Computed values

zinc aluminum tin arsenide (ZnAl2SnAs4) [I-42m, tetragonal] was studied in r2SCAN meta-GGA, where its magnetic moment equals 0.0 Bohr magnetons per atom.

Within revTPSS, ScCo4In intermetallic [F-43m, cubic] is found to have a magnetic moment of 0.8 Bohr magnetons per atom.

Within r2SCAN meta-GGA, Nb2TaLiHO3 [P4/mmm, tetragonal] is found to have a magnetic moment of 0.0 Bohr magnetons per atom.

Within r2SCAN meta-GGA, barium sulfide (BaS8) [C2/c, monoclinic] is found to have a magnetic moment of 0.0 Bohr magnetons per atom.

Within r2SCAN meta-GGA, LaZn2Ga2 intermetallic [I4/mmm, tetragonal] is found to have a magnetic moment of 0.0 Bohr magnetons per atom.

cadmium zinc bismuth antimonide (CdZn3BiSb7) [P21, monoclinic] was studied in r²SCAN+rVV10, where its magnetic moment equals 0.0 Bohr magnetons per atom.

Within r2SCAN meta-GGA, Al2BeSiO6 [P-1, triclinic] is found to have a magnetic moment of 0.0 Bohr magnetons per atom.

lithium nickel oxide (LiNi6O7) [C2/m, monoclinic] was studied in r2SCAN meta-GGA, where its magnetic moment equals 0.0 Bohr magnetons per atom.

Within r2SCAN meta-GGA, platinum bismuth antimonide (Pt2Bi3Sb) [R-3, rhombohedral] is found to have a magnetic moment of 0.0 Bohr magnetons per atom.

Within r²SCAN+U, NiO2 [I4/m] is found to have a magnetic moment of 0.0 Bohr magnetons per atom.

Within r²SCAN+rVV10, Mg2PtCu intermetallic [Fm-3m, cubic] is found to have a magnetic moment of 0.0 Bohr magnetons per atom.

MgBi2O2F4 [Pbca, orthorhombic] was studied in HSE06 hybrid DFT, where its magnetic moment equals 0.0 Bohr magnetons per atom.

AlCuTeSe [P2221, orthorhombic] was studied in r²SCAN+rVV10, where its magnetic moment equals 0.0 Bohr magnetons per atom.

Nb2ON2F [I4/mmm, tetragonal] was studied in r2SCAN meta-GGA, where its magnetic moment equals 0.0 Bohr magnetons per atom.

Within r2SCAN meta-GGA, strontium lanthanum oxide (Sr21La6O26) [I4/mmm, tetragonal] is found to have a magnetic moment of 0.0 Bohr magnetons per atom.

MgCs2H2F2 [I4/mmm, tetragonal] was studied in HSE06 hybrid DFT, where its magnetic moment equals 0.0 Bohr magnetons per atom.